Simulation summary

At the TASK level, V_O + 2 H near the a-Al2O3/a-InGaZn4O7 interface (in the amorphous Al2O3, 5.2 Å away from interface 1) (remark: one site in one model; shallow levels aren't counted; the passivant doesn't stay bonded at the defect; includes a wider rearrangement of the stack) shows a stable charge state q at E_F = E_V (amorphous InGaZn4O7) of 4 e and a thermodynamically stable charge state for E_F at the a-InGaZn4O7 CBM of 2 e.